{"formula": "BiSrS2F", "case": "atomically thin sheet", "xc": "PBEsol", "calculated largest energy gap near the Fermi level [eV]": 0.783, "calculated E_LUMO − E_HOMO [eV]": 0.783}
{"formula": "VTiGe4", "sg": "F222", "case": "(1 1 0) facet, film thickness 6.4 Å", "xc": "r²SCAN", "remark": "doubtful: it includes the strain energy of another functional's geometry", "surface formation energy [J/m²]": 1.21}